PET-MAD-S 1.6 (machine-learned potential) predicts that the (100) face of orthorhombic Si₂C (disilicon carbide) (space group Imm2, orthorhombic) (film thickness 6.5 Å) has a γ_surf of 1.80 J/m2.